Calculated properties

| crystal | system | method | remark | ΔE(upright or heaped − flat-lying) [eV] |
|---|---|---|---|---|
| a 5-atom Ni cluster on bare wurtzite ZnO(10-10) | unreacted with the surface | r2SCAN+rVV10 | this method missed its lab check | 0.28 |